Calculated properties

crystal; symmetry; case; theory; remark; result
AgAlTiSe4; I-4; with the lattice vectors of AgAlSnSe4; SCAN; -; hole mass (harmonic mean over directions) 1.175 m_e
MnFeCo2Ni; Fmm2; -2.4% biaxial strain in the (001) plane; r2SCAN meta-GGA; -; "density of states within about 0.2 eV of the Fermi level 0.960 states/eV per atom; spin polarisation near the Fermi level -13.52 %; largest spin moment on one atom 2.520 μB"
MnFe2Co4Pd2; P3m1; -; MS0; -; "density of states within about 0.2 eV of the Fermi level 0.686 states/eV per atom; spin polarisation near the Fermi level -41.65 %; largest spin moment on one atom 3.072 μB"
CrRu2ZnGa; Pmmn; -; DFT (PBEsol); -; "lattice constant a 2.968 Å; lattice constant b 14.86 Å; lattice constant c 5.954 Å; density 9.847 g/cm³; mean distance to the nearest neighbour 2.550 Å"
Li2HPS4; P1; -; GAM; -; mean electron effective mass 1.27 electron masses
In2Ga2PSb3; P3m1; at a pressure of 4 GPa; r2SCAN0; doubtful; calculated band gap 0.5 eV
Cu5Pt7; P3m1; -; EAM (force field); -; "elastic constant C44 43.51 GPa; Poisson's ratio (Hill average) 0.376; longitudinal speed of sound in a polycrystal 3.817 km/s; transverse speed of sound in a polycrystal 1.704 km/s; elastic Debye temperature 240.6 K"
ScGa2AlN4; Pm; strained +4.5% in shear between [100] and [010]; r2SCAN meta-GGA; -; "energy relative to the unstrained cell 6.134 meV/atom; shear stress 3.658 GPa"
Sn2SeTe; Cm; -; HSE06 hybrid DFT; -; mean electron effective mass 0.18 electron masses
CaAl2S4; I422; +1.6% axial strain in the [100] direction; DFT (PBEsol); -; "lattice constant c 5.852 Å; density 2.472 g/cm³; mean distance to the nearest neighbour 2.366 Å; shortest distance from Ca to its first shell of neighbours 2.993 Å; longest distance from Ca to its first shell of neighbours 3.061 Å; mean transverse strain -0.433 %"
Ga2Al5P4As3; R3m; biaxially strained by +1.5% in the (10-10) plane; HSE06 hybrid DFT; -; volume 22 Å³ per atom
orthorhombic HgO; -; -; PBEsol+D3(BJ); "doubtful: it relaxed to a cell whose proportions differ from the given one's by over 8%; without LO-TO splitting"; highest zone-center phonon frequency 459 cm⁻¹